First-principles data

At the transition-state theory on r2SCAN+rVV10 (no better than guessing on published processes) level, the initial uptake of bis(ethylcyclopentadienyl)ruthenium after the inhibitor pyridine (100 Pa; a full layer wherever it stays) on adsorbate-free TiN(100) versus a-Si3N4 with coverages of 4.3 NH2 nm⁻² and 4.3 NH nm⁻² (precursor gas at 10 Pa) (remark: this method missed its lab check on sticking probabilities; first steps on ideal surfaces, not a film's selectivity; one patch of a glass that a learned potential made; the slab has a lower form; this approach missed its lab check on selectivity; uptake on Si3N4 is rough; uptake on TiN(100) may be too low) shows an orders of magnitude in uptake-rate ratio, TiN(100) over Si3N4, at 150 °C of -71.7, an orders of magnitude in uptake-rate ratio, TiN(100) over Si3N4, at 250 °C of -57.9 and an orders of magnitude in uptake-rate ratio, TiN(100) over Si3N4, at 350 °C of -48.5.